DFT results

[r2SCAN+SOC] Sb₃SeZr₅ in P6₃/mcm, neutral Sb monovacancy, periodic cell with 36 atoms: electronic density of states near the Fermi level (within about 0.4 eV) = 0.579 states/eV per atom
[DFT (PBEsol)] B₂CLa in R3̄m, neutral C on the B site, periodic cell with 48 atoms: electronic density of states near the Fermi level (within about 0.4 eV) = 0.296 states/eV per atom
[LAK] TaB in Cmcm: electronic density of states near the Fermi level (within about 0.4 eV) = 0.194 states/eV per atom
[r2SCAN meta-GGA] Au₈In₃ in C2/m, Sn replacing In (next to 11 Au and 1 In), 1 out of 9: electronic density of states near the Fermi level (within about 0.4 eV) = 0.280 states/eV per atom
[HSE06+D3(BJ)] Hf2ZrNbS8 in P3m1, As substituting for S (site 1 of 8), 1 in 24: electronic density of states near the Fermi level (within about 0.4 eV) = 0.199 states/eV per atom
[r2SCAN meta-GGA] C₂PTa₄Zn in P6̄m2: electronic density of states near the Fermi level (within about 0.4 eV) = 0.297 states/eV per atom
[optB88-vdW] Al2AsSb in Cm, P substituting for Sb (site 2 of 3), 1 in 8: electronic density of states near the Fermi level (within about 0.4 eV) = 0.295 states/eV per atom
[r2SCAN meta-GGA] HfTa2TiSi2 in Pmc21: electronic density of states near the Fermi level (within about 0.4 eV) = 0.525 states/eV per atom, arithmetic mean of the Voigt and Reuss shear moduli = 132.0 GPa, polycrystalline Young's modulus (Hill) = 319.9 GPa, mixing enthalpy with respect to P4/mbm TaTiSi and P4/mbm HfTaSi = 3.391 meV atom⁻¹, Poisson's ratio (Voigt–Reuss–Hill average) = 0.212, longitudinal sound velocity vl (polycrystalline) = 5.761 km s⁻¹
[SG4] Ag₂CaIn₂ in Fmmm: electronic density of states near the Fermi level (within about 0.4 eV) = 0.443 states/eV per atom
[DFT (PBEsol)] HfMnRhTi in P4mm, neutral Hf monovacancy, periodic cell with 32 atoms: electronic density of states near the Fermi level (within about 0.4 eV) = 0.712 states/eV per atom, spin polarization near the Fermi level = -13.11 %, total magnetic moment per cell = 1.223 μB, maximum site-projected spin moment = 0.235 μB
[DFT (PBEsol)] filled skutterudite BaFe₄Sb₁₂, Zn replacing Fe, 1 out of 8: electronic density of states near the Fermi level (within about 0.4 eV) = 0.451 states/eV per atom, total magnetic moment per cell = 0.000 μB, maximum site-projected spin moment = 0.000 μB
[rVV10] Be₁₇Hf₂ in R3̄m: electronic density of states near the Fermi level (within about 0.4 eV) = 0.157 states/eV per atom
[r2SCAN meta-GGA] EuSeO3Cl in Pnma, Ga substituting for Se, 1 in 4 (remark: doubtful: the run may have ended in a false, metastable or unconverged electronic or spin state): electronic density of states near the Fermi level (within about 0.4 eV) = 0.565 states/eV per atom, spin polarization near the Fermi level = 91.97 %, maximum site-projected spin moment = 6.065 μB
[HISS] Pd3Au3Ag3InSn5 in R3: electronic density of states near the Fermi level (within about 0.4 eV) = 0.214 states/eV per atom
[MS-B86bl] Al₂LaPtRh in P4/nmm: electronic density of states near the Fermi level (within about 0.4 eV) = 0.562 states/eV per atom
[r2SCAN+rVV10] As₅SY₆ in C2/m, neutral Y monovacancy (site 2 of 2), periodic cell with 36 atoms: electronic density of states near the Fermi level (within about 0.4 eV) = 0.132 states/eV per atom
[HSE12s] S₂Sn₃Te₂ in P1̄, Sb replacing Te, 1 out of 10: electronic density of states near the Fermi level (within about 0.4 eV) = 0.303 states/eV per atom
[r2SCAN+rVV10] NbSe₄Te₄W₃ in P3m1, neutral Te monovacancy (site 3 of 4), periodic cell with 36 atoms: electronic density of states near the Fermi level (within about 0.4 eV) = 0.175 states/eV per atom
[r2SCAN meta-GGA] Ge₅Sn₃ in Fmm2, Si replacing Ge (site 2 of 3), 1 out of 20: electronic density of states near the Fermi level (within about 0.4 eV) = 0.060 states/eV per atom
[r2SCAN meta-GGA] VNbO4 in Pmma, neutral O interstitial, 24-atom cell: electronic density of states near the Fermi level (within about 0.4 eV) = 0.264 states/eV per atom, spin polarization near the Fermi level = 57.28 %, total magnetic moment per cell = 5.101 μB, maximum site-projected spin moment = 1.171 μB
[r2SCAN meta-GGA] NbPtSSeTe₂, 2D sheet: electronic density of states near the Fermi level (within about 0.4 eV) = 0.481 states/eV per atom, mixing energy relative to isostructural NbPtSe₂Te₂ and NbPtS₂Te₂ sheets = 3.584 meV atom⁻¹
[HISS] OSc₆Sn₂ in P3̄m1, neutral H interstitial defect, periodic cell with 27 atoms: electronic density of states near the Fermi level (within about 0.4 eV) = 0.736 states/eV per atom
[optB88-vdW] Hf₂N₆Ti₃Zr in Cm, Bi replacing Ti (site 3 of 3), doped with 11.1% bismuth: electronic density of states near the Fermi level (within about 0.4 eV) = 0.365 states/eV per atom
[r2SCAN meta-GGA] Au₁₄MgMn in P4/mmm: electronic density of states near the Fermi level (within about 0.4 eV) = 0.302 states/eV per atom, spin polarization near the Fermi level = -8.10 %, maximum site-projected spin moment = 4.482 μB